We ran r2SCAN+rVV10 on a surface O atom (bonded to 2 Zn, and to Si of the adsorbate; 0.6 Å below the adsorbate-free surface's top heavy atom) beside reacted Si(OEt)4 (split into C6H15O3Si (on O and Zn) and C2H5O (on Zn)) on bare a-InGaZnO$_{4}$ surface (surface coverage 0.86 nm⁻²) (remark: one small patch, and a learned potential made the glass; other products may be lower) and found that its distance from O to its nearest bonded Zn neighbour is 1.97 Å, its d$_{max}$(O–Zn) is 2.00 Å and its d(O–Si_ads) is 1.61 Å.
When the reaction O-H* + MoO2Br2 → O-MoO2Br* + HBr at a full inhibitor layer of acetic acid (bound by AcOH + OH* → C2H3O2* + H2O; 3.4 per nm²) on amorphous SiO$_{2}$ with 4.1 OH/nm² (A = 1.45 nm², P = 10 Pa) is calculated with transition-state theory on HSE06-D3(BJ)//r2SCAN+rVV10 (remark: not checked against measurements; one patch of a glass that a learned potential made; the slab has a lower form; with estimated vibrations), the Arrhenius activation energy for reaction from the adsorbed state (400 °C) is 1.64 eV, the log10 k$_{fwd}$ (k$_{fwd}$ in s⁻¹, adsorbed reactant) at 400 °C is 0.9, the log10 k$_{r}$ (reverse reaction, k$_{r}$ in s⁻¹) at 400 °C is 4.2, the Arrhenius activation energy for desorption of the gaseous product at 400 °C is 0.28 eV, the log10 k$_{des}$ (k$_{des}$ in s⁻¹) for the gaseous product at 400 °C is 12.6 and the log10 of the reactive sticking probability at 400 °C is -10.1.